Crystal & Symmetry & System & Method & Formation energy per atom [eV per atom] \\
\hline
Ca$_{2}$Cu$_{2}$I & P6$_{3}$/mmc & - & r²SCAN & -0.65 \\
CsBrCl$_{4}$ & C2/m & - & r2SCAN+rVV10 & -0.95 \\
Ca2HfTiO6 & R3 & no spin & r²SCAN & -3.52 \\
LaRuN & P4$_{2}$/mmc & - & r²SCAN & -0.82 \\
Ba(N$_{3}$)I & P4/nmm & - & r²SCAN & -0.80 \\
Tc$_{5}$ZnGa$_{3}$Si$_{6}$ & Cc & - & r²SCAN & -0.43 \\
PrPtSb & F-43m & - & r²SCAN & -1.27 \\
CuCo$_{2}$S$_{4}$ & Fd-3m & - & r²SCAN & -0.52 \\
KNb$_{6}$S$_{8}$ & P-3 & - & r2SCAN+rVV10 & -1.38 \\
SbOBr & P2$_{1}$ & - & r2SCAN+D4 & -1.11 \\
HgB$_{2}$Se$_{4}$ & I-4 & - & r²SCAN & -0.16 \\
TaNb$_{4}$Sb$_{2}$Te$_{2}$ & Cm & - & r2SCAN+rVV10 & -0.39 \\
NaMgSc(CN$_{2}$)F$_{4}$ & Pnma & - & r²SCAN & -2.59 \\
Nb$_{2}$OCl$_{7}$ & Fmm2 & - & r2SCAN+rVV10 & -1.75 \\
RbScZnPo$_{3}$ & Cmcm & - & r2SCAN+rVV10 & -0.92 \\
Be$_{3}$As$_{2}$ & Pn-3m & - & r2SCAN+rVV10 & 0.02 \\
MgHfH$_{4}$ & R-3m & - & PBEsol & -0.41 \\
Hg$_{2}$MoO$_{4}$·H$_{2}$O & Pbcn & - & r²SCAN & -1.24 \\
RhCuH2 & P4/mmm & - & r²SCAN & 0.02 \\
LuGaAlSi2 & P3m1 & - & r²SCAN & -0.30 \\
GePBr & P3m1 & - & r2SCAN+rVV10 & -0.26 \\
Y2SnTe & P4/mmm & - & r²SCAN & -1.26 \\
CaAu$_{6}$Ge$_{2}$ & P4/mmm & - & r²SCAN & -0.26 \\
AgH$_{3}$F$_{4}$ & R-3 & - & r2SCAN+D4 & -1.55 \\